Simulation summary

We ran transition-state theory on r2SCAN+rVV10 (no better than guessing on published processes) on the initial uptake of tetrakis(ethylmethylamido)hafnium after the inhibitor (dimethylamino)trimethylsilane (100 Pa; a layer with a one-molecule gap in each cell wherever it stays) on clean (111) surface of copper in comparison with amorphous SiO₂ bearing 4.1 OH per square nanometer (precursor at 10 Pa) (remark: this method missed its lab check on sticking probabilities; first steps on ideal surfaces, not a film's selectivity; one patch of a glass that a learned potential made; the slab has a lower form; this approach missed its lab check on selectivity; uptake on Cu(111) may be too high; uptake on SiO2 is rough) and found that its decadic logarithm of the uptake rate ratio r(Cu(111))/r(SiO₂) at 150 °C is 7.2 and its decadic logarithm of the uptake rate ratio r(Cu(111))/r(SiO₂) at 250 °C is 8.1.